Computed values

Q: What does binary-encounter-Bethe (BEB) theory on Hartree-Fock orbitals with an ωB97M-V threshold give for gaseous AsMe2(NHMe) (name: dimethyl(methylamino)arsine) (remark: not checked against measurements)?
A: The electron-impact TICS at 10 eV is 0.426 Å².

Task: estimate the binary-encounter-Bethe (BEB) theory on G0W0 levels//ωB97X-D3(BJ) result for gaseous 1,3,5-C6H3F3 (name: 1,3,5-trifluorobenzene) (remark: not checked against measurements).
Answer: electron-impact TICS at 10 eV 0.0339 Å², electron-impact TICS at 12 eV 0.506 Å², electron-impact TICS at 15 eV 1.38 Å², electron-impact TICS at 20 eV 3.69 Å², electron-impact TICS at 30 eV 8.24 Å² and electron-impact TICS at 50 eV 12.8 Å²

Q: What does binary-encounter-Bethe (BEB) theory on Hartree-Fock orbitals with an ωB97M-V threshold give for gaseous LaCl2(NHtBu) (name: (tert-butylamido)dichlorolanthanum) (remark: not checked against measurements)?
A: The electron-impact TICS at 10 eV is 0.241 Å², the electron-impact TICS at 12 eV is 0.750 Å², the electron-impact TICS at 15 eV is 3.50 Å², the electron-impact TICS at 20 eV is 8.90 Å², the electron-impact TICS at 30 eV is 16.3 Å² and the electron-impact TICS at 50 eV is 22.6 Å².

Q: What does binary-encounter-Bethe (BEB) theory on Hartree-Fock orbitals with an ωB97M-V threshold give for gaseous S(NHMe)(NEtMe) (name: (ethylmethylamido)(methylamido)sulfur) (remark: not checked against measurements)?
A: The electron-impact TICS at 10 eV is 0.401 Å², the electron-impact TICS at 12 eV is 1.19 Å², the electron-impact TICS at 15 eV is 2.73 Å², the electron-impact TICS at 20 eV is 6.56 Å², the electron-impact TICS at 30 eV is 12.5 Å² and the electron-impact TICS at 50 eV is 17.6 Å².